DFT results

r2SCAN+rVV10 run on In-doped zinc-blende GaN (25% of cations replaced), zero external stress, random alloy modelled by one Ga₃₆In₁₂N₄₈ SQS (remark: not checked against measurements) finished: lattice constant a = 4.611 Å
r2SCAN + T-matrix and Boltzmann transport run on cubic diamond (C), substitutional Pt (Pt_C), net charge: -1, unpaired electrons: 3, free-carrier scattering omitted (remark: this method missed its lab check on dopants that give free carriers; leaves out scattering by the defect's spin or reorientation) finished: critical defect density nc for a 10% loss of lattice thermal conductivity (LTC) at 300 K = 1.3e+18 cm^-3, critical defect density nc for a 50% loss of lattice thermal conductivity (LTC) at 300 K = 1.7e+19 cm^-3